Computed values

crystal & space group & case & method & result \\
\hline
C$_{14}$H$_{10}$N$_4$O$_4$ & P$\bar{1}$ & external pressure of 1.5 GPa & r²SCAN+rVV10 & effective mass of electrons 2.85 m_0 \\
ScZn3AlO6 & R3m & -1.5% biaxial strain in the (11-20) plane & HSE06 & calculated E$_g$^dir 3.893 eV; ΔE vs. the undeformed cell 4.572 meV atom⁻¹; average in-plane stress (σ$_{xx}$ + σ$_{yy}$)/2 (tensile > 0) -4.108 GPa \\